Computed values

Crystal & Symmetry & Case & Theory & Calculated first bright exciton energy (based on the G0W0 gap) [eV] \\
\hline
Sr(HF)2(HF2)F & No. 1 & gap: G0W0 & the Bethe-Salpeter equation (on r2SCAN's bands, from G0W0's gap) & 10.59 \\
K2Ga2As2O7 & No. 44 & gap: G0W0 & the Bethe-Salpeter equation (on r2SCAN's bands, from G0W0's gap) & 5.02 \\
RbGe3NbO9 & No. 188 & gap: G0W0 & the Bethe-Salpeter equation (on r2SCAN's bands, from G0W0's gap) & 4.54 \\
KH4ClF4 & No. 5 & gap: G0W0 & the Bethe-Salpeter equation (on r2SCAN's bands, from G0W0's gap) & 8.71 \\
sodium germanate & No. 36 & gap: G0W0 & the Bethe-Salpeter equation (on r2SCAN's bands, from G0W0's gap) & 5.48 \\
GaAl3O6 & No. 146 & gap: G0W0 & the Bethe-Salpeter equation (on r2SCAN's bands, from G0W0's gap) & 7.73 \\
Li2GeSiO5 & No. 8 & gap: G0W0 & the Bethe-Salpeter equation (on r2SCAN's bands, from G0W0's gap) & 5.91 \\
In2Al2Si3O10 & No. 43 & gap: G0W0 & the Bethe-Salpeter equation (on r2SCAN's bands, from G0W0's gap) & 4.88 \\
Pb3P4O13 & No. 2 & - & the Bethe-Salpeter equation (on r2SCAN's bands, from G0W0's gap) & 6.05 \\
Rb2HfS3 & No. 63 & gap: G0W0 & the Bethe-Salpeter equation (on r2SCAN's bands, from G0W0's gap) & 2.95 \\
K2Ga2O(BO3)2 & No. 150 & gap: G0W0 & the Bethe-Salpeter equation (on r2SCAN's bands, from G0W0's gap) & 6.25 \\
Mg5Zn3Ta4O18 & No. 143 & gap: G0W0 & the Bethe-Salpeter equation (on r2SCAN's bands, from G0W0's gap) & 5.54 \\
magnesium tungsten oxide & No. 13 & gap: G0W0 & the Bethe-Salpeter equation (on r2SCAN's bands, from G0W0's gap) & 3.93 \\
beta-indium(I) chloride & No. 63 & gap: G0W0 & the Bethe-Salpeter equation (on r2SCAN's bands, from G0W0's gap) & 3.01 \\
Ca(OH)F & Pmn21 & - & the Bethe-Salpeter equation (on r2SCAN's bands, from G0W0's gap) & 7.38 \\
Na2(BF4)(BH4) & No. 5 & - & the Bethe-Salpeter equation (on r2SCAN's bands, from G0W0's gap) & 8.88 \\